DFT results

At the rVV10 level, α-molybdenum diboride shows a density of states within about 0.4 eV of the Fermi level of 0.496 states/eV per atom.
At the PBEsol level, SiGeO4 (P2221) (2 + 2 superlattice) shows a volume of 15.5 Å³/atom.